DFT results

PET-OMAD-S (machine-learned potential) predicts that HgSnNAs (P3m1, No. 156) (remark: without LO-TO splitting) has a highest zone-center phonon frequency of 541 cm-1.
PET-MAD-S 1.6 (machine-learned potential) gives La2Ag4MgTl (P4/mmm) (remark: without LO-TO splitting) a highest zone-center phonon frequency of 166 cm-1.